Ca2AgSi3 (space group Fmmm, no. 69)
functional: DFT-r2SCAN
D_calc: 3.51 g cm⁻³
signed distance to the hull of all other phases (positive above): -78 meV atom⁻¹
E_coh: 4.02 eV per atom
N(E_F): 0.13 per eV per atom